crystal; system; theory; remark; +1/0 ionization level above the VBM of bixbyite In2O3 [eV]
O vacancy near the amorphous-Al2O3/bixbyite-In2O3(001) interface; at a depth of 0.1 Å in amorphous Al2O3 from interface 1; HISS; "one site in one model; a metastable level in HSE06; includes a wider rearrangement of the stack; the same calculation in HSE06 missed its lab check"; 2.71